Crystal & Space group & System & Method & Remark & Result \\
\hline
Heusler MgPd$_2$In & - & - & HSE06 & - & mean density of states in a window of roughly ±0.2 eV centred on E$_F$ 0.311 states/eV per atom; average Fermi velocity 11.63 10⁵ m/s \\
tetragonal TiNb$_2$CN$_2$ & I4mm & - & r²SCAN & - & mean density of states in a window of roughly ±0.2 eV centred on E$_F$ 0.365 states/eV per atom; orientationally averaged unscreened plasma frequency 7.159 eV; basal-plane Drude plasma energy ħω_p 8.540 eV; unscreened plasma frequency along c 2.813 eV; orientation-averaged ρλ product 7.478 10⁻¹⁶ Ω m²; in-plane ρλ product 5.400 10⁻¹⁶ Ω m² \\
cubic Mg$_2$CuSn & F$\bar{4}$3m & on the lattice of Li2CuSn & WC & doubtful & mean density of states in a window of roughly ±0.2 eV centred on E$_F$ 0.365 states/eV per atom; average Fermi velocity 9.581 10⁵ m/s \\
tetragonal CaAuPdGe$_2$ & I$\bar{4}$m2 & - & r²SCAN & - & mean density of states in a window of roughly ±0.2 eV centred on E$_F$ 0.418 states/eV per atom \\
CuSc2InN & P4/mmm & - & LDA & - & mean density of states in a window of roughly ±0.2 eV centred on E$_F$ 0.496 states/eV per atom \\
orthorhombic Pt$_3$Rh & Cmmm & - & LDA & - & mean density of states in a window of roughly ±0.2 eV centred on E$_F$ 1.764 states/eV per atom; average Fermi velocity 3.482 10⁵ m/s \\
ZrNb2C & Cmmm & - & PBEsol & - & mean density of states in a window of roughly ±0.2 eV centred on E$_F$ 0.599 states/eV per atom; average Fermi velocity 3.233 10⁵ m/s; orientationally averaged unscreened plasma frequency 3.945 eV; orientation-averaged ρλ product 14.23 10⁻¹⁶ Ω m² \\
tetragonal CoMn$_2$Ni & P4/mmm & on the lattice of CoPt2Ni & r²SCAN & - & mean density of states in a window of roughly ±0.2 eV centred on E$_F$ 0.445 states/eV per atom; average Fermi velocity 4.682 10⁵ m/s; spin polarisation in the vicinity of the Fermi level -34.52 %; highest spin moment of any atom 3.865 Bohr magnetons \\
Ti3S2Se4 & P-3m1 & - & rVV10 & - & mean density of states in a window of roughly ±0.2 eV centred on E$_F$ 0.297 states/eV per atom \\
orthorhombic Zn$_3$Si & Pmmm & on the lattice of Cu3Si & HSE06 & - & mean density of states in a window of roughly ±0.2 eV centred on E$_F$ 0.229 states/eV per atom; average Fermi velocity 13.95 10⁵ m/s \\
Zr2SiPTe2 & P-4m2 & - & HSE06+D3(BJ) & - & mean density of states in a window of roughly ±0.2 eV centred on E$_F$ 0.192 states/eV per atom; Hill shear modulus 54.56 GPa; Hill-averaged Young's modulus 130.6 GPa; elastic stiffness constant C$_{11}$ 199.2 GPa; elastic stiffness constant C$_{12}$ 42.69 GPa; elastic stiffness constant C$_{13}$ 44.39 GPa \\
monoclinic HfTiSe$_2$Te$_2$ & P2/m & -2% uniaxial strain along [010] & LDA & - & mean density of states in a window of roughly ±0.2 eV centred on E$_F$ 0.310 states/eV per atom; ΔE vs. the undeformed cell 2.344 meV/atom; uniaxial stress (+ tensile, − compressive) -1.360 GPa \\
orthorhombic Sr$_2$Ag & Pnnm & - & HSE06 & - & mean density of states in a window of roughly ±0.2 eV centred on E$_F$ 0.639 states/eV per atom; Hill shear modulus 7.30 GPa; Hill-averaged Young's modulus 19.14 GPa; Voigt-Reuss-Hill Poisson ratio ν$_{VRH}$ 0.311; isotropic aggregate V$_P$ 2.764 km/s; polycrystalline shear wave velocity 1.448 km/s \\
cubic ordered Zr$_{0.5}$Ti$_{0.5}$Mn$_2$ & F$\bar{4}$3m & - & WC & - & mean density of states in a window of roughly ±0.2 eV centred on E$_F$ 1.165 states/eV per atom; spin polarisation in the vicinity of the Fermi level 25.98 %; highest spin moment of any atom 0.615 Bohr magnetons \\
RbKO6 & C2/m & - & HSE03 & - & mean density of states in a window of roughly ±0.2 eV centred on E$_F$ 0.998 states/eV per atom \\
tetragonal LaNiIn$_3$ & I$\bar{4}$m2 & - & r²SCAN & - & mean density of states in a window of roughly ±0.2 eV centred on E$_F$ 0.607 states/eV per atom \\
tetragonal Co$_2$PtNi & I4/mmm & -3% biaxial strain in the (100) plane, other dimensions held & AM05 & - & mean density of states in a window of roughly ±0.2 eV centred on E$_F$ 1.101 states/eV per atom; average Fermi velocity 3.037 10⁵ m/s; spin polarisation in the vicinity of the Fermi level -66.24 %; highest spin moment of any atom 1.689 Bohr magnetons \\
rhombohedral PtTe & R$\bar{3}$m & - & optB88-vdW & - & mean density of states in a window of roughly ±0.2 eV centred on E$_F$ 0.525 states/eV per atom; average Fermi velocity 6.996 10⁵ m/s \\
tetragonal CaMgRh$_2$N$_2$ & P4/mmm & - & r²SCAN & - & mean density of states in a window of roughly ±0.2 eV centred on E$_F$ 0.453 states/eV per atom; Hill shear modulus 50.71 GPa; Hill-averaged Young's modulus 134.4 GPa; elastic stiffness constant C$_{11}$ 174.0 GPa; elastic stiffness constant C$_{12}$ 33.98 GPa; elastic stiffness constant C$_{13}$ 76.48 GPa \\
orthorhombic IrNi$_5$ & Cmmm & -0.75% biaxial strain in the (010) plane & HSE06 & doubtful: the cell isn't fully relaxed & mean density of states in a window of roughly ±0.2 eV centred on E$_F$ 0.241 states/eV per atom; spin polarisation in the vicinity of the Fermi level -1.77 %; highest spin moment of any atom 1.050 Bohr magnetons; ΔE vs. the undeformed cell 0.894 meV/atom; direction-averaged in-plane stress σ$_{ip}$ (positive for tension) -0.866 GPa \\
Ba2GaSn & Amm2 & - & MS-PBEl & - & mean density of states in a window of roughly ±0.2 eV centred on E$_F$ 0.738 states/eV per atom; average Fermi velocity 2.171 10⁵ m/s \\
tetragonal vanadium digermanide (VGe$_2$) & I4/mmm & - & HSE06 & - & mean density of states in a window of roughly ±0.2 eV centred on E$_F$ 0.319 states/eV per atom; average Fermi velocity 6.533 10⁵ m/s \\
VNbCN & P4/nmm & - & HISS+SOC & - & mean density of states in a window of roughly ±0.2 eV centred on E$_F$ 0.419 states/eV per atom \\
hexagonal Sc$_2$N & P6$_3$mc & +1.2% biaxial strain in the (11-20) plane & HSE06 & - & mean density of states in a window of roughly ±0.2 eV centred on E$_F$ 0.536 states/eV per atom; ΔE vs. the undeformed cell 3.351 meV/atom; direction-averaged in-plane stress σ$_{ip}$ (positive for tension) 2.702 GPa \\